First-principles data

| compound | space group | system | method | remark | result |
|---|---|---|---|---|---|
| GaN(10-10) with coadsorbed OH (one on each surface Ga) and H (one on each surface N) | - | etch step *Ga + *NH + HF(g) + H2O(g) → *Ga-F + *NH-H + H2O(g) (HF splitting its H-F bond over Ga and NH, with H2O as the proton's relay), simulation box with 0.99 nm² in-plane area | r2SCAN+rVV10 | not checked against measurements | total adsorption energy of the two co-adsorbed reactants (negative for exothermic adsorption) -1.39 eV |
| 4H-SiC | P63mc | As on Si's site next to vanadium (V, which isn't a vacancy) on Si's site, on the hexagonal site of Si and the quasi-cubic site of Si, net spin 1 μB at charge +1 and 2 μB at charge 0 | DFT-HSE06 | such values missed their lab check | E_rel (q = +1, from the q = 0 geometry) 0.38 eV; mean number of phonons emitted (Huang–Rhys factor) on relaxing in charge state +1 from the charge 0 geometry 4.5; effective vibrational quantum ħΩ at charge +1 along the generalized coordinate Q between charge states +1 and 0 76 meV; E_rel (q = 0, from the q = +1 geometry) 0.37 eV; mean number of phonons emitted (Huang–Rhys factor) on relaxing in charge state 0 from the charge +1 geometry 4.6; effective vibrational quantum ħΩ at charge 0 along the generalized coordinate Q between charge states +1 and 0 75 meV |
| amorphous In-Ga-Zn oxide (In:Ga:Zn = 10:1:1) | - | O atom (bonded to 3 In at 2.08 to 2.10 Å), defect-free, quenched sample 7 | r2SCAN with semicore states | such values missed their lab check; a learned potential made the glass | oxygen-17 quadrupolar coupling C_Q 4.41 MHz |
| C adlayer on the Rh(100) surface | - | slab area 1.16 × 10⁻¹⁴ cm² per cell | rev-vdW-DF2 | - | mean energy of formation per adsorbate from CH₄(g) and H₂(g) at 0.9 per nm² 0.63 eV; mean energy of formation per adsorbate from CH₄(g) and H₂(g) at 3.4 per nm² 0.70 eV; mean energy of formation per adsorbate from CH₄(g) and H₂(g) at 5.2 per nm² 0.83 eV; mean energy of formation per adsorbate from CH₄(g) and H₂(g) at 6.9 per nm² 0.91 eV; mean energy of formation per adsorbate from CH₄(g) and H₂(g) at 8.6 per nm² 1.10 eV; mean energy of formation per adsorbate from CH₄(g) and H₂(g) at 10.3 per nm² 1.21 eV |
| pristine NiAl(110) | - | ordered monolayer of C6H6O (R-OH → RO* + ½ H2, R = phenyl), 3.46 molecules/nm², 2 per cell | rev-vdW-DF2 | this kind of calculation missed its lab check; such changes were mostly too negative | work-function modification Δϕ due to the coating -1.16 eV |
| pristine Ti(0001) | - | C atom (in C6H12NSi2; bonded to 3 H and Si; C-Si 1.87 Å; one of 2 alike) of reacted SiMe3(NHSiMe3) (split into C6H12NSi2 (on Ti) and 7 × H (on Ti)), adsorbate coverage of 0.84 per nm² | RPBE ΔSCF on r2SCAN+rVV10 geometries | its lab check passed, but had no case like this; other products may be lower; the hole is probably overscreened in this small cell; a charge-transfer final state, so the main line may lie higher | C 1s core-level binding energy (CLBE, Fermi-level reference, aligned to one measured peak) 284.48 eV |
| HCl attack on an YCl₂(H₂O)-OY(OH)₂(H₂O) cluster representing Y₂O₃ with Y–O bond rupture in aqueous medium | - | route starting with metal binding of the new group, in 1 M pre-associated etchant with 3 extra explicit solvent waters | B3LYP-D4/C-PCM | this method missed its lab check; the metal has fewer neighbors than in many solids, so may react far more easily than its film; the metal may hold too few waters; ωB97M-V's barriers on metals are below measured ones; forms with a further bridge, which can be much lower, were left out | Gibbs free energy increase at 25 °C between the two points that define the ωB97M-V barrier 43.4 kJ/mol |
| rhenium | P6₃/mmc, hexagonal | vacancy-mediated migration of Fe, substitutional on the Re site, paired with V_Re | optB86b-vdW on r2SCAN geometries | - | local magnetic moment on Fe in the most stable configuration 0.8 Bohr magnetons |